Simulation summary

- the reaction Cu(Cp)* → Cu(cyclo[CCHCHCHCH])* + H* on Cu(111): optB88-vdW//rev-vdW-DF2 (remark: this method puts whole depositions too far uphill; an adsorbate's ring lies on the surface, and has nearly left its metal) surface reaction energy ΔE, each adsorbate in its own cell 0.82 eV
- hexagonal La2O3 (P-3m1), Ge on La's site, net spin 1 μB at charge 0 and 0 μB at charge -1, in a metastable form at charge -1: r2SCAN (remark: one charge is never the lowest (negative U); the host also self-traps holes; such values missed their lab check) full width at half maximum of the emission band at 0 K for hole capture at charge -1 0.43 eV
- W on Ru(0001)-supported pseudomorphic bilayer Ir (one adatom): r2SCAN+rVV10 (remark: the program warned about an electronic state; the added element's arrangement is assumed) shortest distance to an Ir atom at the transition state of the lowest-barrier hop 2.28 Å, perpendicular height at the transition state for the most favourable hop, referenced to the clean surface's highest atom 1.72 Å, Bader charge at the transition state for the most favourable hop 0.87 e, abs(μ_spin) on the adatom (Hirshfeld, easiest-hop saddle) 0.00 μ_B
- Ti vacancy in a stack of amorphous ZrO2 between TiN(001) electrodes with 5.2 more O per nm², interface 1, electrode-side interfacial plane, coordination 5 N + 1 O, 8.6×10^13 cm^-2: HSE06 (remark: one site in one model; includes another atom's leaving its site; includes a wider rearrangement of the stack; a hybrid's energy for a metal is a doubtful reference; not checked against measurements) formation enthalpy at the electrode's Fermi level, hcp titanium reference 4.35 eV
- amorphous In-Zn mixed oxide with a molar In-to-Zn ratio of 2:1, O atom (bonded to 3 In and 1 Zn; 2.55 Å from the defect) at an O vacancy holding one H (charge -1; as H on metal; the missing O was bonded to 3 In; nearest metals In at 1.9 Å, In at 2.0 Å, In at 2.7 Å, Zn at 3.0 Å and Zn at 3.1 Å): r2SCAN (remark: not checked against measurements; a learned potential made the glass; it may ionize in a larger cell; metals trap two of the electrons, and in HSE06 such forms are almost never as stable as charge +1; without the cell's charged background, about 0.2 eV higher per unit of positive charge; with the core hole its sign may differ) O 1s binding energy shift in the initial-state approximation, relative to the O mean in the pristine film -0.17 eV, initial-state oxygen 1s core-electron binding energy minus that of the same atom without the defect -0.17 eV
- diamond cubic elemental silicon (No. 227), defect pair of a substitutional Te impurity and a substitutional Sb impurity (TeSi–SbSi), charge 0, spin 1/2, about C3v symmetry, nucleus: Si with 4 Si at 2.35 to 2.36 Å, 5.72 Å from the atom with the most spin, mean of 6 alike: HSE06 (remark: the cell is far too small for this state; the isotropic part lacks core polarization) smallest-magnitude principal value of the ²⁹Si hyperfine tensor -21.2 MHz, ²⁹Si hyperfine parameter A_2 (principal values ordered by magnitude) -21.2 MHz, ²⁹Si principal hyperfine coupling constant of largest magnitude -22.2 MHz
- bare Ta(110) surface, surface Ta atom (bonded to 2 H and 10 Ta, and to 2 C of the adsorbate; 0.2 Å above the adsorbate-free surface's top heavy atom) beside reacted MgCp2 (split into C10H8Mg (on Ta) and 2 × H (on Ta)), coverage 0.81 × 10¹⁴ cm⁻²: RPBE ΔSCF on r2SCAN+rVV10 geometries (remark: its lab check passed, but had no case like this; other products may be lower) Ta 4f7/2 core-level binding energy (CLBE, Fermi-level reference, aligned to one measured peak) 22.35 eV, tantalum 4f7/2 core-electron binding energy shift (ΔCEBE) from the same level in the substrate 0.78 eV
- GaF3(01-12) at its fivefold site, ligand transfer F* + GeCl4 → Cl* + GeFCl3, which hands Cl to a top Ga atom (originally bonded to 5 F), 2.01 nm² cell: HSE06-D3(BJ)//r2SCAN+rVV10 (remark: not checked against measurements; the ligand ends on another atom) net reaction energy including product desorption, relative to the separated reactants -0.14 eV, ΔE_des of the gaseous product 0.46 eV
- (V_O + N) near the interface of β-Ga2O3(-201) with overlying amorphous Al2O3, within non-crystalline Al2O3, 1.1 Å from interface no. 1: TASK (remark: one site in one model; the glass itself may hold the carrier; the same calculation in HSE06 missed its lab check) charge transition level (CTL) +2/0 with the β-Ga2O3 VBM set to zero 0.77 eV
- bare InAs(110), band of the C-H stretch of CH3 bonded to N (the higher in wavenumber of 2 such; 2 modes per cell) at the reacting site after the step SiMe3(NMe2) → SiMe3* + NMe2*, A_cell = 1.6 nm²: PBEsol (remark: the product may have lower forms) bond length averaged over the stretching bonds 1.114 Å
- reaction CO2* → CO* + O* on Si-terminated ZrSi2(021) (axes c < a < b): r2SCAN+rVV10//rev-vdW-DF2 (remark: the same calculation in rev-vdW-DF2 missed its lab check) activation energy (E_a) relative to the adsorbed reactant state 0.34 eV, apparent activation barrier, referenced to the gas-phase reactant -0.46 eV
- Mo segregated at the Σ5 (210)[001] symmetric tilt grain boundary in fcc Ir, solute swapped for an Ir atom 2.8 Å from the plane of the boundary, one per 0.83 nm² of boundary area: r2SCAN (remark: this method missed its lab check) impurity segregation energy with respect to the substitutional position in bulk Ir (negative = attractive) -0.09 eV
- H interstitial in amorphous In-W-O (In:W = 14:1), charge state q = +1, hydroxyl with r(O–In) = 2.09, 2.28, 2.30 Å and r(H···O) = 1.65 Å to the next O: r2SCAN (remark: a learned potential made the glass; this method's wavenumbers just missed their lab check) O-H stretching mode frequency (harmonic) 3016 cm-1, O–H distance 0.999 Å, Bader atomic charge of H 0.62 e
- bare Ti(0001), O atom (in C2H3O; bonded to C, and to 3 Ti of the surface) of reacted acetic acid (split into C2H3O (on Ti) and OH (on Ti)), coverage 0.84 per nm²: r2SCAN ΔSCF on r2SCAN+rVV10 geometries (remark: not checked against measurements; other products may be lower) O 1s BE shift (after adding the work function of the surface without adsorbates, reference: O attached to C in AcOH vapor) -1.43 eV, O 1s BE shift, initial-state part (adsorbate-free surface WF added, reference: O bonded to C in gas-phase AcOH) 2.59 eV, O 1s BE shift due to final-state effects, referenced to O bound to C in AcOH vapor (WF of the adsorbate-free surface added to the BE) -4.02 eV
- clean NiAl(110) surface, ordered monolayer of the thiol C12H26S (R-SH → RS* + ½ H2, R = dodecyl): rev-vdW-DF2 (remark: not checked against measurements; a small difference, which magnifies errors) differential reaction energy per molecule from 3.46 to 4.33 molecules/nm² (negative = favorable) -1.8 eV
- SiH2I2 adsorbed on Ni/Si-terminated NiSi(111) precovered with 1.7 CH2CHCH2 per nm², 1.16 nm² cell: rev-vdW-DF2 (remark: an adsorbed state may be short-lived; it may split as it lands) q_ads (Bader) 0.03 e, change in surface work function after adsorption -0.16 eV, highest harmonic wavenumber of the adsorbate 2174 cm-1